Computed values

| formula | case | method | result |
|---|---|---|---|
| Ti(OOH)(OH)2–NHTi(OH)3 in aqueous solution | before any attack on the bond shown by the dash | B3LYP-D4/C-PCM | Ti-N bond distance (bond to the leaving group) 2.068 Å |
| the product complex of the gas-phase protolysis Ti(N(CH3)2)2Cl2 + HI → Ti(N(CH3)2)Cl2I + HN(CH3)2 | singlet | ωB97X-D3(BJ) | Ti–N separation for the bond that undergoes scission in the reaction 2.35 Å; Mayer bond order (MBO) of the Ti–N bond cleaved during the reaction 0.35; H–I separation for the bond that undergoes scission in the reaction 3.04 Å; Mayer bond order (MBO) of the H–I bond cleaved during the reaction 0.00; Ti–I distance (bond formed in the reaction) 2.62 Å; Ti–I Mayer BO (bond made in the reaction) 1.01 |
| gas-phase protolysis Ti(CH3)2Cp2 + N2H4 → Ti(NH2NH)(CH3)2Cp + CpH | - | ωB97X-D3(BJ) | Ti-N bond length in the first product (bond formed by the reaction) 1.88 Å; Mayer bond order (MBO) of the newly formed Ti–N bond in the first product 1.32; Hirshfeld charge q(Ti) in the first product 0.39 e; length of the newly formed H–C bond in the second product 1.11 Å; Mayer bond order (MBO) of the newly formed H–C bond in the second product 0.92 |
| reactant complex of the gas-phase ligand exchange Ti(N(CH3)2)3Cp + Zn(C2H5)2 → Ti(N(CH3)2)2(C2H5)Cp + Zn(N(CH3)2)(C2H5) | singlet | ωB97X-D3(BJ) | Ti–N separation for the bond that undergoes scission in the reaction 1.96 Å; Mayer bond order (MBO) of the Ti–N bond cleaved during the reaction 0.86; Zn–C separation for the bond that undergoes scission in the reaction 2.01 Å; Mayer bond order (MBO) of the Zn–C bond cleaved during the reaction 0.92; Ti–C distance (bond formed in the reaction) 3.85 Å; Ti–C Mayer BO (bond made in the reaction) 0.07 |